Relaxed structures from a DFT study of N on O's site near the interface of Al2O3 on Al0.25Ga0.75N(0001)

They can include metastable forms and reference structures, such as a clean host or a free molecule. Learned potentials proposed many of the starting structures, and made any amorphous part.

A periodic cell (Al142Ga112H8N151O157, charge -1), relaxed in HSE06:
570
Lattice="11.037 11.47 0 -11.92 11.47 0 -0.3357 -0.4538 23.5157" pbc="T T T"
N 0.812 10.088 0.032
N -8.427 12.351 0.024
N 3.05 12.372 0.031
N 2.531 3.989 0.119
N -0.529 4.798 0.097
N -3.636 5.498 0.076
N -6.341 14.648 0.055
N 5.137 14.656 0.062
N 2.086 15.481 0.13
N -0.97 16.266 0.123
N -4.077 16.964 0.081
N 0.36 21.561 0.071
N 0.356 1.681 0.207
N 4.713 6.287 0.205
N -4.554 8.596 0.188
N 6.921 8.591 0.192
N 3.941 9.328 0.199
N -0.081 13.157 0.206
N -3.194 13.871 0.166
N 8.28 13.869 0.16
N 4.269 17.767 0.221
N 1.736 7.078 0.264
N -1.433 7.849 0.306
N -7.53 9.329 0.261
N -2.35 10.919 0.315
N 9.112 10.921 0.338
N -5.38 11.633 0.323
N 6.09 11.638 0.322
N 1.292 18.556 0.294
N -1.881 19.314 0.339
Ga -1.002 3.014 0.743
Ga 2.572 10.619 0.729
Al -6.745 12.928 0.731
Al 4.732 12.934 0.734
Ga -9.738 13.646 0.726
Ga 1.744 13.656 0.729
Ga -4.573 15.19 0.696
Ga 6.908 15.193 0.692
Ga 1.22 5.253 0.785
Ga -1.901 6.005 0.792
Ga -4.937 6.767 0.783
Al 3.487 7.583 0.82
Ga 0.363 8.358 0.828
Al 5.648 9.834 0.835
Ga -8.913 10.623 0.764
Ga -0.503 11.333 0.79
Ga -1.441 14.476 0.756
Ga -7.603 15.935 0.765
Ga 3.879 15.938 0.775
Ga 0.777 16.729 0.814
Ga -2.352 17.47 0.815
Ga -5.386 18.234 0.781
Ga -0.967 22.811 0.81
Ga -2.803 9.093 0.887
Ga 8.659 9.093 0.904
Al -5.811 9.836 0.863
Al -3.628 12.183 0.876
Al 7.837 12.189 0.883
Al 3.044 19.047 0.857
Ga -0.09 19.825 0.86
N -0.967 2.972 2.703
N 4.31 4.491 2.729
N 1.236 5.303 2.747
N -4.958 6.802 2.741
N 6.517 6.798 2.74
N 3.395 7.564 2.719
N 5.65 9.891 2.734
N -8.931 10.669 2.727
N 2.549 10.669 2.707
N -0.529 11.371 2.742
N -6.752 12.863 2.678
N 4.726 12.867 2.681
N -9.77 13.638 2.704
N 1.708 13.644 2.707
N -1.407 14.441 2.712
N -4.526 15.196 2.697
N 6.954 15.199 2.695
N 3.869 15.964 2.737
N 2.952 19.033 2.744
N -1.868 6.017 2.755
N 0.391 8.309 2.779
N -2.754 9.091 2.808
N 8.718 9.091 2.822
N -5.821 9.892 2.751
N 10.944 11.372 2.756
N -3.678 12.15 2.758
N 7.795 12.153 2.764
N 0.793 16.775 2.768
N -2.313 17.483 2.772
N -0.054 19.779 2.802
Ga 2.543 3.978 3.339
Ga 4.744 6.287 3.344
Ga -7.613 9.369 3.35
Ga 3.861 9.367 3.336
Al -5.418 11.654 3.337
Al 6.054 11.65 3.333
Al -8.481 12.402 3.338
Al 2.997 12.399 3.331
Ga -6.288 14.665 3.32
Ga 5.194 14.665 3.322
Ga 2.104 15.448 3.349
Ga 0.36 1.701 3.352
Ga -0.531 4.75 3.371
Ga -3.646 5.506 3.353
Al 1.679 7.046 3.359
Ga -1.408 7.808 3.372
Ga -4.524 8.581 3.402
Ga 6.941 8.581 3.4
Ga 0.811 10.115 3.385
Ga -2.312 10.889 3.385
Ga 9.157 10.89 3.393
Ga -0.079 13.166 3.352
Ga -3.188 13.944 3.353
Ga 8.291 13.947 3.351
Ga -0.975 16.217 3.385
Ga -4.095 16.974 3.36
Ga 4.309 17.756 3.355
Al 1.236 18.517 3.38
Ga -1.858 19.277 3.385
Ga 0.363 21.588 3.4
N 6.076 11.646 5.238
N -5.4 11.65 5.24
N 0.309 1.723 5.313
N -2.698 2.475 5.314
N 2.54 3.977 5.295
N -0.554 4.707 5.336
N -3.668 5.546 5.311
N -6.686 6.315 5.314
N 4.789 6.315 5.307
N 1.662 7.036 5.265
N -1.444 7.839 5.328
N -7.641 9.389 5.302
N 3.835 9.386 5.293
N -10.656 10.128 5.347
N 0.824 10.127 5.337
N -2.306 10.839 5.342
N 9.168 10.839 5.348
N -8.518 12.368 5.257
N 2.96 12.365 5.254
N -0.132 13.191 5.313
N -3.14 13.946 5.315
N -6.28 14.685 5.281
N 5.2 14.684 5.283
N 2.099 15.447 5.303
N -0.996 16.177 5.346
N -4.114 17.015 5.316
N 1.22 18.506 5.28
N -1.89 19.308 5.338
N -4.49 8.564 5.355
N 6.982 8.562 5.355
Ga 2.093 2.194 5.943
Al -0.977 2.96 5.944
Ga -4.065 3.735 5.914
Ga 4.315 4.508 5.889
Ga 1.22 5.255 5.944
Ga -1.874 6.027 5.918
Al -4.948 6.807 5.908
Al 6.523 6.807 5.909
Ga -8.051 7.583 5.915
Ga 3.424 7.583 5.911
Ga 0.347 8.328 5.93
Al -2.743 9.086 5.927
Al 8.727 9.085 5.93
Ga -5.847 9.87 5.911
Ga 5.625 9.867 5.912
Al -8.93 10.633 5.924
Al 2.548 10.63 5.921
Ga -3.635 12.15 5.922
Ga 7.839 12.15 5.923
Ga -6.747 12.901 5.9
Ga 4.731 12.897 5.898
Ga 1.653 13.661 5.944
Al -1.419 14.427 5.946
Ga -4.51 15.203 5.918
Ga 3.876 15.976 5.891
Ga -2.321 17.496 5.923
Ga -0.098 19.798 5.937
Ga -0.094 -0.079 5.961
Ga -0.531 11.388 5.959
Ga 0.778 16.723 5.952
N 4.265 4.498 7.832
N -4.945 6.809 7.796
N 6.526 6.808 7.8
N -2.726 9.1 7.824
N 8.746 9.098 7.828
N -8.914 10.609 7.825
N 2.565 10.606 7.826
N 3.827 15.967 7.833
N -0.061 -0.05 7.919
N 2.055 2.23 7.923
N -0.981 2.907 7.857
N -4.043 3.702 7.869
N 1.249 5.228 7.923
N -1.86 6.013 7.861
N -8.047 7.624 7.869
N 3.428 7.623 7.867
N 0.347 8.317 7.881
N -5.894 9.879 7.86
N 5.579 9.876 7.862
N -0.5 11.42 7.919
N -3.637 12.177 7.883
N 7.837 12.175 7.885
N -6.763 12.918 7.853
N 4.716 12.914 7.853
N 1.615 13.698 7.924
N -1.424 14.376 7.859
N -4.487 15.172 7.872
N 0.807 16.696 7.929
N -2.307 17.483 7.865
N -0.096 19.786 7.886
Ga -6.72 6.3 8.413
Ga 4.751 6.3 8.42
Ga -4.517 8.621 8.437
Ga 6.954 8.62 8.443
Ga -6.299 14.709 8.443
Ga 5.184 14.704 8.437
Al 0.328 1.69 8.542
Al -2.732 2.45 8.456
Al 2.568 3.973 8.481
Ga -0.57 4.721 8.506
Ga -3.637 5.525 8.466
Ga 1.676 7.054 8.508
Ga -1.421 7.795 8.504
Al -7.622 9.381 8.465
Al 3.853 9.376 8.475
Ga -10.672 10.096 8.533
Ga 0.807 10.094 8.538
Ga -2.285 10.887 8.499
Ga 9.191 10.886 8.498
Ga -5.421 11.665 8.501
Ga 6.054 11.658 8.507
Ga -8.527 12.394 8.51
Ga 2.952 12.39 8.511
Al -0.113 13.161 8.543
Al -3.174 13.921 8.46
Al 2.129 15.44 8.48
Ga -1.017 16.19 8.506
Ga -4.085 16.995 8.469
Ga 1.236 18.524 8.507
Ga -1.866 19.265 8.504
N -2.704 2.47 10.338
N -6.707 6.28 10.333
N 4.76 6.279 10.342
N -3.148 13.945 10.344
N 2.646 3.982 10.393
N -3.668 5.538 10.415
N -4.541 8.703 10.371
N 6.93 8.7 10.378
N -7.625 9.417 10.361
N 3.848 9.409 10.375
N -2.266 10.886 10.446
N 9.212 10.882 10.444
N -6.325 14.746 10.381
N 5.161 14.739 10.373
N 2.21 15.451 10.392
N -4.116 17.01 10.418
N 0.3 1.679 10.493
N -0.601 4.7 10.48
N 1.688 7.03 10.479
N -1.418 7.761 10.451
N -10.63 10.043 10.497
N 0.846 10.044 10.504
N -5.461 11.681 10.462
N 6.014 11.669 10.473
N -8.556 12.363 10.48
N 2.923 12.36 10.482
N -0.14 13.157 10.495
N -1.049 16.173 10.477
N 1.252 18.499 10.48
N -1.862 19.232 10.45
Ga -4.075 3.717 10.913
Ga 1.234 5.205 10.905
Ga -4.522 15.189 10.919
Ga 0.79 16.671 10.89
Al -1.023 2.932 11.039
Al 4.372 4.565 11.004
Ga -4.973 6.87 10.961
Ga 6.494 6.868 10.966
Ga -7.981 7.6 10.967
Ga 3.485 7.593 10.992
Ga -2.731 9.109 11.005
Ga 8.741 9.107 10.999
Al -5.887 9.912 10.987
Al 5.582 9.902 11.013
Ga -6.801 12.987 11.029
Ga 4.68 12.982 11.032
Al -1.466 14.407 11.044
Al 3.943 16.032 10.985
Ga 2.079 2.232 11.07
Al -8.928 10.601 11.105
Al 2.549 10.6 11.12
Ga -3.64 12.161 11.057
Ga 7.838 12.158 11.053
Ga 1.642 13.701 11.07
Ga -0.104 19.725 11.143
Ga -1.941 6.012 11.176
Ga 0.336 8.254 11.154
Ga -11.983 11.281 11.182
Ga -0.503 11.29 11.185
Ga -2.389 17.486 11.174
H -3.603 12.193 12.597
H 7.882 12.184 12.592
O 1.187 5.01 12.739
O -4.866 7.358 12.722
O 6.576 7.353 12.727
O -6.151 9.919 12.725
O 6.895 14.835 12.743
O 4.3 16.236 12.749
O 0.71 16.455 12.719
O -7.59 7.489 12.765
O 3.835 7.457 12.8
O -2.396 8.958 12.822
O 5.296 9.888 12.754
O -7.19 13.489 12.849
O 4.299 13.497 12.844
O -4.596 14.839 12.751
O -7.213 16.23 12.773
O -2.864 20.421 12.819
O -1.075 2.984 12.86
O -8.896 10.777 12.899
O 2.58 10.785 12.914
O -1.52 14.45 12.87
O 1.869 2.435 12.989
O -2.468 6.111 13.006
O -0.247 10.748 12.99
O 1.439 13.895 12.995
O -2.936 17.587 13.006
O -0.212 19.333 13.038
O -0.689 22.176 12.983
O 0.242 7.874 13.053
Al -3.305 7.647 13.564
Al -6.244 14.854 13.635
Al 5.254 14.856 13.627
Al -3.788 19.12 13.558
Al -2.723 2.844 13.744
Al 0.501 3.582 13.671
Al -6.144 8.306 13.694
Al 5.287 8.275 13.725
Al 0.07 15.028 13.667
Al 0.849 6.383 13.82
Al -7.324 10.745 13.835
Al -3.174 14.326 13.754
Al 3.561 17.52 13.789
Al 0.395 17.838 13.784
Al 3.949 6.027 13.851
Al 4.136 10.711 13.879
Al -1.358 20.641 13.948
Al -0.889 9.199 13.961
Al -8.606 13.623 13.987
Al 2.893 13.622 13.988
Al -10.347 11.125 14.185
Al 1.132 11.16 14.194
O -0.36 5.344 14.596
O 8.252 12.74 14.61
O -3.223 12.757 14.629
O -0.815 16.831 14.592
O 1.975 17.64 14.635
O 2.384 6.179 14.74
Al -2.145 5.705 14.805
O -4.503 8.566 14.752
O 6.958 8.561 14.759
O -6.364 11.869 14.815
O 5.105 11.86 14.824
O 3.718 14.994 14.842
Al -2.594 17.185 14.794
O -6.374 6.792 14.91
O 5.11 6.766 14.916
O -7.23 9.313 14.862
O 4.201 9.281 14.914
O -7.78 14.982 14.859
O -2.441 3.943 15.045
O -1.884 7.603 14.991
O -8.807 12.132 14.98
O 2.667 12.145 14.994
O -2.902 15.436 15.05
O -2.318 19.075 14.981
O 0.44 0.762 15.069
O 0.724 9.657 15.113
O -2 10.206 15.108
O 9.469 10.181 15.107
O 0.005 12.282 15.085
O -5.225 14.382 15.081
O 6.264 14.378 15.074
O 0.305 21.09 15.118
Al -1.748 11.923 15.273
Al 9.721 11.899 15.255
O 0.802 3.309 15.397
Al -4.866 12.551 15.436
Al 6.608 12.552 15.434
O 0.402 14.835 15.401
O -3.972 5.838 15.494
O -4.396 17.335 15.543
Al -3.449 9.526 15.846
Al 7.997 9.545 15.842
Al -4.957 7.234 16.001
Al 6.498 7.246 16.021
Al -3.961 4.134 16.179
Al -4.429 15.619 16.181
Al -0.164 4.673 16.325
Al -0.56 16.231 16.324
O -4.19 11 16.407
O 7.279 11.019 16.408
Al -7.393 12.211 16.356
Al 4.09 12.214 16.375
Al 1.932 17.82 16.407
Al -7.437 9.025 16.549
Al 0.538 1.888 16.561
Al 2.284 6.345 16.552
Al 3.949 8.991 16.626
Al 0.104 13.428 16.57
Al -7.584 15.315 16.605
Al 3.92 15.328 16.583
O -8.949 8.098 16.722
O -1.181 1.247 16.783
O -1.776 5.659 16.778
Al 0.982 9.161 16.791
O -1.609 12.77 16.791
O -2.165 17.178 16.822
O 0.313 17.628 16.847
Al 0.554 20.563 16.772
Al -1.83 7.447 16.947
Al -2.27 18.956 16.899
O 0.679 6.001 16.984
O -3.499 8.149 16.977
O -5.755 12.793 17.033
O 5.727 12.82 17.034
O -3.919 19.654 16.98
N 2.436 8.065 17.099
O -8.093 13.706 17.145
O 3.379 13.737 17.132
O -6.163 7.943 17.218
O 5.335 7.957 17.238
O -5.996 15.879 17.23
O 5.498 15.887 17.223
O 3.244 5.048 17.334
O -0.716 8.814 17.287
O -7.512 10.651 17.3
O 3.982 10.677 17.329
O 2.839 16.587 17.279
O -1.107 20.247 17.306
O -0.659 14.909 17.549
O -0.226 3.358 17.566
O -2.987 3.676 17.67
O -3.434 15.197 17.662
Al -4.745 11.742 17.926
Al 6.723 11.759 17.934
Al -1.862 2.358 17.964
O -10.415 12.755 17.98
Al -2.32 13.879 17.951
O 1.049 12.895 18.055
O -9.908 9.789 18.362
O 1.523 9.979 18.353
Al -2.394 5.219 18.564
O -3.446 12.596 18.647
Al -2.837 16.731 18.56
O 8.049 12.56 18.664
O -1.763 7.017 18.828
Al -8.628 13.69 18.829
Al 2.816 13.735 18.809
Al -6.406 7.586 18.939
O -2.188 18.601 18.873
Al 5.071 7.595 18.951
Al -1.153 9.305 18.952
Al 5.448 16.017 19.04
Al -1.648 20.66 18.985
O -5.565 10.695 19.089
O 5.914 10.735 19.115
Al -10.402 11.369 19.099
Al -6.033 16.027 19.051
Al 1.997 8.325 19.194
O -2.787 10.035 19.194
O 8.683 10.009 19.239
Al -7.385 10.561 19.215
Al 4.087 10.611 19.235
O -0.644 11.003 19.231
Al 1.074 11.471 19.152
O 1.667 15.102 19.227
Al 2.491 16.712 19.25
O -1.074 22.37 19.202
Al 0.278 3.328 19.348
O 2.109 3.533 19.257
Al 2.926 5.184 19.258
O 4.653 5.923 19.314
O -7.733 8.728 19.27
Al -0.16 14.844 19.329
O 4.212 17.396 19.297
O 1.686 6.483 19.416
O 3.81 8.788 19.353
O 1.241 18.043 19.353
O -0.917 2.026 19.497
O -0.846 4.788 19.534
O -8.516 11.98 19.472
O 2.962 12.051 19.495
O -1.401 13.581 19.491
O -7.122 14.66 19.535
O 4.34 14.682 19.532
O -1.275 16.328 19.5
Al 1.505 19.84 19.533
O -3.959 5.098 19.58
Al 9.401 11.837 19.578
Al -2.098 11.909 19.58
O -4.389 16.594 19.578
Al -0.158 6.555 19.651
Al -4.351 9.594 19.717
Al 7.099 9.612 19.74
Al -0.624 18.05 19.706
O -4.984 8.011 19.809
O 6.506 8.013 19.817
O 0.131 8.412 19.829
O -0.321 19.898 19.973
O -10.329 11.114 21.022
O 1.139 11.172 21.046
O 0.542 3.494 21.236
O 3.072 4.992 21.187
O 2.038 8.581 21.234
O -7.487 10.522 21.198
O 3.986 10.576 21.213
O -5.211 13.464 21.239
O 6.26 13.48 21.235
O 0.104 15.004 21.221
O 2.596 16.536 21.187
O -2.643 12.004 21.302
O 8.835 11.989 21.304
O -0.659 6.291 21.432
O -9.428 8.583 21.354
O -8.499 13.65 21.437
Al -6.696 14.325 21.423
Al 4.775 14.338 21.423
O -6.12 16.141 21.431
O 5.34 16.155 21.443
O -2.558 3.759 21.484
Al -3.896 5.038 21.513
Al 0.525 9.497 21.55
O -4.215 9.66 21.488
O 7.225 9.671 21.513
O 2.968 13.704 21.456
O -2.991 15.238 21.488
Al -4.332 16.515 21.518
O -1.108 17.757 21.47
O -3.461 6.835 21.604
O 4.83 7.544 21.604
O -6.652 7.559 21.608
O -1.427 9.188 21.577
Al -8.732 11.832 21.552
Al 2.744 11.871 21.563
O -3.904 18.307 21.619
O -1.902 20.661 21.64
Al 0.031 20.984 21.631
Al 2.239 3.528 21.743
Al -0.89 4.466 21.667
Al -1.332 15.934 21.718
Al 4.471 5.805 21.848
Al -4.848 7.987 21.754
Al 6.617 7.986 21.756
Al 3.642 8.915 21.801
Al -3.597 13.512 21.789
Al 7.88 13.505 21.777
Al 1.796 15.047 21.758
Al -7.807 8.918 21.909
Al 4.024 17.288 21.87
Al -1.84 7.457 21.986
Al -2.702 10.384 22.009
Al 8.738 10.387 22.034
Al -2.297 18.926 22.028
H 0.016 1.208 22.703
H -0.414 12.683 22.703
H 1.367 6.655 22.76
H -5.689 11.16 22.814
H 5.771 11.171 22.813
H 0.928 18.125 22.791
